{"compound": "MnFeGaAs", "space_group": "P21, #4", "method": "SevenNet-0 (machine-learned potential)", "remark": "without LO-TO splitting", "highest zone-center phonon [cm⁻¹]": 278}
{"compound": "PbSi2Ge3", "space_group": "P3m1, #156", "method": "PET-OMat-S (machine-learned potential)", "remark": "without LO-TO splitting", "highest zone-center phonon [cm⁻¹]": 366}
{"compound": "Cr3Fe2", "space_group": "C2/m, #12", "method": "MEAM (force field)", "remark": "without LO-TO splitting", "highest zone-center phonon [cm⁻¹]": 276}
{"compound": "MgZnSe2", "space_group": "P3m1, #156", "method": "PET-OMat-S+D3(BJ) (machine-learned potential)", "remark": "without LO-TO splitting", "highest zone-center phonon [cm⁻¹]": 297}
{"compound": "ScNbC2", "space_group": "R-3m, #166", "method": "PBEsol", "remark": "without LO-TO splitting", "highest zone-center phonon [cm⁻¹]": 699}
{"compound": "MgZn4SeTe4", "space_group": "Imm2, #44", "method": "PET-OMat-S (machine-learned potential)", "remark": "without LO-TO splitting", "highest zone-center phonon [cm⁻¹]": 292}
{"compound": "NbWO4", "space_group": "Cmmm, #65", "method": "PET-OMAD-S (machine-learned potential)", "remark": "without LO-TO splitting", "highest zone-center phonon [cm⁻¹]": 702}
{"compound": "In2TeSe", "space_group": "P63mc, #186", "method": "SevenNet-l3i5+D3(BJ) (machine-learned potential)", "remark": "without LO-TO splitting", "highest zone-center phonon [cm⁻¹]": 200}